(001) tetragonal Zr₅Co₄Ni surface (space group P4/mmm) | RPBE | ΔE_H (RPBE) -0.71 eV | RPBE-calculated adsorption energy E_ads for OH -1.85 eV | RPBE adsorption energy of H relative to that of OH 1.13 eV